{"compound": "GaN", "system": "Pt-on-Ga substitution, charge +2, spin 1/2, about Cs symmetry, nucleus: Ga with 4 N at 1.92 to 2.01 Å, 3.21 Å from the atom with the most spin, mean of 4 alike", "method": "PBEsol on HSE06 geometries", "⁶⁹Ga quadrupole coupling constant [MHz]": 24.4, "spin density integrated over the atom's Voronoi cell [electrons]": 0.000}
{"compound": "β-Ga2O3", "space_group": "C2/m", "system": "Zn on Ga's site next to interstitial H, charge +1, spin 1/2, on the Ga site with 4 O at a mean 1.84 Å, about C1 symmetry, nucleus: Ga with 4 O at 1.81 to 1.86 Å, 3.3 Å from the atom with the most spin", "method": "PBEsol on HSE06 geometries", "⁶⁹Ga quadrupole coupling constant [MHz]": -24.0, "spin density integrated over the atom's Voronoi cell [electrons]": -0.001}